Calculated properties

Within PBEsol, Ca₆CoNiTi₂O₁₂ in R32 is found to have a ΔEf of -2.67 eV per atom.

La₃Ti₂AlO₉ in P4/mmm was studied in r²SCAN (remark: doubtful: it includes the strain energy of another functional's geometry), where its ΔEf equals -3.51 eV per atom.

Within PBE+D3(BJ), Al₂NP in P6̄m2 is found to have a ΔEf of 0.18 eV per atom.

Within LDA, ordered WGe₀.₅Si₁.₅ in Cmmm (remark: doubtful: it includes the strain energy of another functional's geometry) is found to have a ΔEf of -0.30 eV per atom.

MgGe2Sn3O6 in P4mm was studied in r²SCAN (remark: doubtful: it includes the strain energy of another functional's geometry), where its ΔEf equals -1.48 eV per atom.

Lu₂TaNbO₈ in C2 was studied in PBE, where its ΔEf equals -3.19 eV per atom.

Within r²SCAN, SrMgHfTiO6 in F-43m is found to have a ΔEf of -3.22 eV per atom.

PbGe₃ in P4̄m2 was studied in PET-OMat-S (machine-learned potential), where its ΔEf equals 0.18 eV per atom.

Within PBE, ScLuAl₂O₆ in R3 is found to have a ΔEf of -3.25 eV per atom.

BaAl₂SnO₆ in R32 was studied in MACE-MPA-0+D3(BJ) (machine-learned potential), where its ΔEf equals -2.54 eV per atom.

ScGe2NbO6 in Amm2 was studied in PBE, where its ΔEf equals -2.24 eV per atom.

InAlO3 in R3m was studied in LDA (remark: doubtful: it includes the strain energy of another functional's geometry), where its ΔEf equals -2.21 eV per atom.

InVC₂ in P3m1 (P3m1 site ordering, fraction of unlike pairs = 10%) was studied in SevenNet-l3i5 (machine-learned potential) (remark: doubtful: a label or description may not fit the structure that was computed), where its ΔEf equals 0.64 eV per atom.

Within PBE, HfWO₅ in I4mm is found to have a ΔEf of -2.58 eV per atom.

LaB12Ge in P4/mmm was studied in MACE-MPA-0 (machine-learned potential), where its ΔEf equals -0.13 eV per atom.

Within PBE+D3(BJ)+SOC, InAlGa₂As₂Bi₂ in Pm (remark: doubtful: it includes the strain energy of another functional's geometry) is found to have a ΔEf of -0.03 eV per atom.

ZrCr₃N₄ in R3̄m was studied in SevenNet-l3i5 (machine-learned potential), where its ΔEf equals -0.72 eV per atom.

YAl₃N₄ in R3̄m was studied in PBEsol (remark: doubtful: it includes the strain energy of another functional's geometry), where its ΔEf equals -1.49 eV per atom.

Sn₃S₂Se in C2/m (C2/m ordering) was studied in PBE, where its ΔEf equals -0.42 eV per atom.

Co3Cu3Sn2 in Pmm2 was studied in SevenNet-0 (machine-learned potential), where its ΔEf equals 0.06 eV per atom.

LiPd₂Sb in Fm3̄m was studied in PET-OMat-S (machine-learned potential), where its ΔEf equals -0.61 eV per atom.

Within LDA, AgSbSSe in R3m is found to have a ΔEf of -0.04 eV per atom.

Nb4AsP3 in Cm was studied in PBE, where its ΔEf equals -0.93 eV per atom.

Within PBE, ordered Ge₀.₇₅Sn₀.₂₅ in P4̄m2 is found to have a ΔEf of 0.04 eV per atom.